{"formula": "Pt(111) on PtCoO2(01−12) (delafossite structure)", "xc": "r2SCAN+rVV10", "work of separation [J m⁻²]": 2.37, "adhesion work (no more than twice the surface energy of the metal) [J m⁻²]": 2.37, "contact angle [deg]": 83, "interlayer distance at the interface [Å]": 1.90}
{"formula": "CdMgS (Cd content 75%)–SiGe (Ge content 93.75%) heterointerface, (110) orientation, at the in-plane lattice constant of MgS0.9375Te0.0625", "xc": "HSE06 with spin–orbit coupling", "remark": "this method failed a lab check: barrier for electrons", "conduction-band edge of Si0.0625Ge0.9375 above that of Cd0.75Mg0.25S [eV]": 0.074}